Computed values

According to r2SCAN, Sr$_2$CaAg$_3$Sn$_4$ (space group P$\bar{4}$m2, No. 115) has a λ at the reflectance dip of 410 nm and a reflectance R(λ$_{dip}$) of 43 %.

At the r2SCAN level, ZrRuSi (space group P$\bar{6}$2m, No. 189) shows a reflectance at 450 nm of 52 %, a reflectance at 550 nm of 54 %, a reflectance at 633 nm of 54 % and a reflectance at 650 nm of 54 %.

According to HSE06, C13H15BrO3 (space group P21) has a calculated E$_g$ of 4.35 eV.

At the r2SCAN level, K2Li2PuS4 (space group C2/m) shows a shortest Li–S bond length of 2.41 Å, a shortest Pu–S bond length of 2.70 Å and a shortest K–S bond length of 3.28 Å.

According to r2SCAN, LaIrSbO6 (space group P312) has a volume magnetization μ$_{0M}$ of 0.093 T.

According to HSE06, AcZn$_3$N$_3$ (space group P6$_3$/m, No. 176) has a calculated E$_g$ of 1.50 eV.

According to r2SCAN, NiGa$_4$ (space group Im$\bar{3}$m, No. 229) has a V$_{zz}$ at the Ni nucleus of 0.00 ×10²¹ V/m², a V$_{zz}$ at the Ga nucleus of -10.4 ×10²¹ V/m², a quadrupole asymmetry parameter for gallium of 0.00, a magnitude of the Ga quadrupole coupling constant of 43.1 MHz and a frequency of the uppermost Ga NQR line of 21.5 MHz.

According to r2SCAN+rVV10, Tl$_3$Ca$_2$NpSe$_6$ (space group C2/m, No. 12) has a largest local spin moment inside an integration sphere of 2.67 Bohr magnetons.